First-principles data

DFT-HSE06 predicts that Y2MnPt3Al4 (space group No. 21) has an electronic DOS in a window of about ±0.4 eV centered on the Fermi energy of 0.483 states/eV per atom, a spin polarization near E_F of -1.19 % and a maximum local spin moment of 4.147 Bohr magnetons. DFT-PBEsol predicts that Ir incorporated on the Ni sublattice in L12 MnNi3 (space group No. 221) (1 in 24) has an electronic DOS in a window of about ±0.4 eV centered on the Fermi energy of 1.101 states/eV per atom, a spin polarization near E_F of 20.12 %, a total magnetization of the cell of 34.82 Bohr magnetons and a maximum local spin moment of 3.038 Bohr magnetons.